First-principles data

With hybrid DFT (HSE06), we obtain for an As substitutional on Hf in monoclinic hafnium(IV) oxide (P21/c) (charge -2, spin 1/2, about C1 symmetry, nucleus: O with 1 As at 1.86 Å and 2 Hf at 2.02 to 2.16 Å, 1.86 Å from the atom with the most spin) (remark: this charge is never the stable one) an oxygen-17 hyperfine interaction tensor eigenvalue closest to zero of -0.09 MHz, an intermediate-magnitude principal value of the ¹⁷O hyperfine tensor of -0.22 MHz, a ¹⁷O principal hyperfine coupling constant (largest in magnitude) of -26.1 MHz and a core contribution to the ¹⁷O Fermi contact term of 6.39 MHz.

Calculations on C on O's site next to Mg on Si's site in α-quartz SiO2 (P3221) (charge -1, spin 1/2, about C1 symmetry, nucleus: O with 2 Si at 1.59 to 1.63 Å, 2.87 Å from the atom with the most spin) with hybrid DFT (HSE06) yield an oxygen-17 hyperfine interaction tensor eigenvalue closest to zero of -16.4 MHz, an intermediate-magnitude principal value of the ¹⁷O hyperfine tensor of -16.7 MHz, a ¹⁷O principal hyperfine coupling constant (largest in magnitude) of -24.2 MHz and a core contribution to the ¹⁷O Fermi contact term of 1.52 MHz.

Calculations on an Al-site vacancy in theta-aluminum(III) oxide (charge -2, spin 1/2, on the Al site with 4 O at a mean 1.77 Å, about Cs symmetry, nucleus: O with 2 Al at 1.89 to 1.90 Å, with the most spin) with hybrid DFT (HSE06) yield an oxygen-17 hyperfine interaction tensor eigenvalue closest to zero of 84.9 MHz, an intermediate-magnitude principal value of the ¹⁷O hyperfine tensor of 85.9 MHz, a ¹⁷O principal hyperfine coupling constant (largest in magnitude) of -314 MHz and a core contribution to the ¹⁷O Fermi contact term of 112 MHz.